Computed values

Within r2SCAN, Bi1 P1 Se3 in P21/m is found to have a mean distance from the P site to its 6 nearest neighbours of 2.715 Å.

Within PBEsol, Al1 In5 P3 Sb3 in Amm2 (in the In5AlAs3Sb3 lattice) (remark: doubtful: a control may not isolate what it is meant to, or may not be quite as described) is found to have a mean distance from the P site to its 6 nearest neighbours of 2.845 Å.

Within r²SCAN+rVV10, As2 Bi1 P1 Se2 Te4 in Pm is found to have a mean distance from the P site to its 6 nearest neighbours of 2.902 Å.

PAs3Te6 in P21/m was studied in r2SCAN, where its mean distance from the P site to its 6 nearest neighbours equals 3.026 Å.